{"formula": "N on Si's site with added H near the interface of pseudomorphic Si0.75Ge0.25 on Si(001)", "case": "d_int = 0.3 Å (in Si0.75Ge0.25, from interface #1)", "xc": "HISS", "remark": "one site in one model; shallow levels aren't counted; the passivant doesn't stay bonded at the defect", "stable charge across the gap of Si0.75Ge0.25 [e]": 0.00}